With r2SCAN+rVV10, we obtain for C3H7BaN3O3S3 in P21/c an electron density-of-states effective mass of 5.3 m_0, an effective DOS N_c (T = 300 K) of 3e+20 cm^-3, an energy separation to the next conduction band of 0.00 eV, a hole effective mass of 3.7 m_0, a hole DOS mass m_dh of 3.4 m_0 and a VB effective density of states at room temperature of 1.6e+20 cm^-3.
With r2SCAN, we obtain for CsPO2S in P2_1/c a 3p orbital population per S atom (occupied states) of 4.7 and a centroid of the occupied S 3p PDOS (E_VBM = 0) of -0.96 eV.
With r2SCAN+rVV10, we obtain for C15H13FN2O in P21 a Bader partial charge averaged over C sites of 0.19 e, a Bader partial charge averaged over H sites of 0.13 e, a Bader partial charge averaged over O sites of -1.26 e, a Bader partial charge averaged over N sites of -1.31 e and a Bader partial charge averaged over F sites of -0.69 e.
With r2SCAN shifted to the HSE06 gap, we obtain for Cu2CaSiS4 in I-42m an optical absorption edge at 1 μm⁻¹ (direct transitions only) of 3.52 eV, a calculated onset energy in excess of the band gap E_g of 0.48 eV, an optical absorption edge at 10 μm⁻¹ (direct transitions only) of 3.90 eV, an optical absorption coefficient for vertical transitions at a wavelength of 589 nm of 0.00 per μm and a maximum theoretical PV efficiency for a 0.5-micrometer-thick absorber (direct absorption only) of 1.3 %.
With r2SCAN+rVV10, we obtain for ZrU2Rb2Se6 in C2/m a U local moment of 2.51 Bohr magnetons and a Zr local moment of 0.24 Bohr magnetons.
Calculations on TcI2Cl2 in Immm with r2SCAN+rVV10 yield a m_e* of 3.50 m_0.
Calculations on Nb3Rb5OF18 in I4cm with r2SCAN yield a formation energy relative to the convex hull of 0.0 meV atom⁻¹, an atomisation energy per atom of 4.91 eV/atom and a mass density of 3.80 g cm⁻³.
With r2SCAN+rVV10, we obtain for CdSbO2F in P2_1/m an electron effective mass at 2° from the a axis of 0.88 m_0, an electron effective mass along b of 1.5 m_0 and an electron m* at 2° relative to the a–b plane normal of 2.2 m_0.